Simulation summary

BaCu2Zn9 (space group I4_1/amd, #141) by r2SCAN => average Bader volume of Ba 24.3 Å³, average Bader volume of Cu 14.6 Å³, average Bader volume of Zn 15.5 Å³
Gd2VO4(AsO4) (space group I-4m2, #119) by r2SCAN => minimum As–O interatomic distance 1.69 angstrom, minimum V–O interatomic distance 1.71 angstrom, minimum Gd–O interatomic distance 2.34 angstrom
Rb5AuCl4 (space group I4/mmm, #139) by r²SCAN+rVV10 => me* (∥ ab) 0.32 m₀
Li2Ge2O5 (space group Ccc2, #37) by r2SCAN => abs(CQ) for Ge 44.7 MHz, maximum germanium nuclear quadrupole resonance (NQR) frequency 7.37 MHz